harmonic transition-state theory on RPBE//rev-vdW-DF2 gives the splitting of adsorbed CH₃CH₂CHC into adsorbed CH₃CHCHC and one hydrogen adatom on the silicon-terminated (210) face of HfSi (axis lengths b < c < a) a base-10 logarithm of the forward reaction rate constant in s⁻¹ at 200 °C of 7.4, a base-10 logarithm of the forward reaction rate constant in s⁻¹ at 300 °C of 8.3, a base-10 logarithm of the forward reaction rate constant in s⁻¹ at 400 °C of 9.0 and a log₁₀(k_−1/s⁻¹), reverse step, per site with θ = 1 for each reacting adsorbate, T = 300 °C of 8.6. harmonic transition-state theory on r2SCAN+rVV10//rev-vdW-DF2 predicts that the reaction Mo(N(CH3)2)4* + H* → Mo(N(CH3)2)3* + HN(CH3)2* on Mo(321) precovered with 10.8 H per nm² (1.67 nm² cell) (remark: the same calculation in rev-vdW-DF2 missed its lab check on clean surfaces' barriers; only an estimate, as no saddle converged; may be too fast, as any rise to the separated fragments isn't counted) has a log10 of the forward rate constant in s⁻¹ at 200 °C, per site at unit coverages of 2.8, a log10 of the forward rate constant in s⁻¹ at 300 °C, per site at unit coverages of 4.8 and a log10 of the forward rate constant in s⁻¹ at 400 °C, per site at unit coverages of 6.2. harmonic transition-state theory on rev-vdW-DF2 gives CH₂C(CH₂)N* dissociation into CH₂CN* and CH₂* on the Hf/N-terminated HfN(100) surface (remark: this method missed its lab check on barriers) a base-10 logarithm of the forward reaction rate constant in s⁻¹ at 200 °C of -1.0, a base-10 logarithm of the forward reaction rate constant in s⁻¹ at 300 °C of 1.6, a base-10 logarithm of the forward reaction rate constant in s⁻¹ at 400 °C of 3.4 and a log₁₀(k_−1/s⁻¹), reverse step, per site with θ = 1 for each reacting adsorbate, T = 300 °C of 5.2. harmonic transition-state theory on rev-vdW-DF2 predicts that the reaction Ru(EtCp)(dmpd)* → Ru(EtCp)* + dmpd* on Ru(10-15) (dmpd: 2,4-dimethylpentadienyl) (remark: this method missed its lab check on barriers) has a base-10 logarithm of the forward reaction rate constant in s⁻¹ at 200 °C of 10.9, a base-10 logarithm of the forward reaction rate constant in s⁻¹ at 300 °C of 11.3 and a base-10 logarithm of the forward reaction rate constant in s⁻¹ at 400 °C of 11.6.